With MACE-MPA-0+D3(BJ) (machine-learned potential), we obtain for MgSn2O5 [Cmcm] (-1% uniaxial strain along [010]) a volume of 13.1 A^3/atom. Calculations on CsSrCl₃ [Cm] (-0.75% uniaxial strain along [100]) with PBE0@PBE yield a calculated band gap Eg of 7.19 eV.